aqueous [Au(C2H3N3)2(H2O)2]³⁺, square planar, singlet, ligand bound by 2 ring N, protonated at ring N ×2; ligand, in any protonation state: 1,2,4-triazole by ωB97M-V/SMD//B3LYP-D4 with no outer waters -> HOMO energy level (E_HOMO) -11.382 eV, LUMO energy (may be a diffuse state) -2.387 eV, solvation free energy (continuum model) -1693.6 kJ mol⁻¹, electric dipole moment with respect to the center of mass 6.21 D